Simulation summary

| Crystal | Symmetry | Case | Functional | Remark | Result |
|---|---|---|---|---|---|
| ZnS | R3m | Sb substituting for S (site 1 of 3), 1 in 12 | HSE06 | doubtful | total spin moment ms of the cell 0.000 μ_B; largest local spin magnetic moment μ_spin 0.000 μ_B |
| rhombohedral ordered MnTe0.5Se0.5 | R-3m | neutral vacancy on the Se sublattice (V_Se), 28 atoms per supercell | PBEsol | - | total spin moment ms of the cell 0.020 μ_B; largest local spin magnetic moment μ_spin 3.877 μ_B |
| CoNiSi | F-43m | Bi substituting for Si, 1 in 8 | PBEsol | doubtful | total spin moment ms of the cell 10.3 μ_B |
| LiBiO3 | R-3 | neutral Bi vacancy, 40-atom cell | AM05 | - | total spin moment ms of the cell 5.002 μ_B; largest local spin magnetic moment μ_spin 0.620 μ_B |
| wurtzite aluminium nitride | P6_3mc | Pb on the Al site (Pb_Al), doped with 4.17% lead and biaxially strained by +1% in the (0001) plane | PBEsol | - | total spin moment ms of the cell 0.998 μ_B; largest local spin magnetic moment μ_spin 0.158 μ_B |
| monoclinic ScInSi2O7 | C2 | Zn on the In site (Zn_In), sublattice concentration 1/4 | PBE | doubtful | total spin moment ms of the cell 0.000 μ_B; largest local spin magnetic moment μ_spin 0.000 μ_B |
| rhombohedral Y3ScO6 | R3 | Hf on the Y site (Hf_Y) (site 2 of 3), sublattice concentration 1/9 | AM05 | doubtful | total spin moment ms of the cell 1 μ_B; largest local spin magnetic moment μ_spin 0.263 μ_B |
| trigonal ordered W0.5Mo0.5SSe | P3m1 | neutral Mo-on-Se antisite defect (Mo_Se) (next to 3 Mo), 24-atom supercell at -1.5% (0001) epitaxial strain | rVV10 | - | total spin moment ms of the cell 2 μ_B; largest local spin magnetic moment μ_spin 1.521 μ_B |
| HfTiO4 | I-4m2 | neutral Hf vacancy, 30-atom cell | PBEsol | - | total spin moment ms of the cell 4 μ_B; largest local spin magnetic moment μ_spin 0.864 μ_B |
| In2Ga5P7 | Imm2 | Hg substituting for Ga (site 1 of 3), 10% Hg | PBEsol | doubtful | total spin moment ms of the cell 0.180 μ_B; largest local spin magnetic moment μ_spin 0.018 μ_B |
| WO3 | P4/nmm | Cl substituting for O (next to 1 W), 1 in 24 | PBE | doubtful | total spin moment ms of the cell 0.077 μ_B; largest local spin magnetic moment μ_spin 0.010 μ_B |
| orthorhombic ordered Sn0.5Si0.5O2 | C222_1 | neutral vacancy on the Si sublattice (V_Si), 24 atoms per supercell | r²SCAN | - | total spin moment ms of the cell 4 μ_B; largest local spin magnetic moment μ_spin 0.924 μ_B |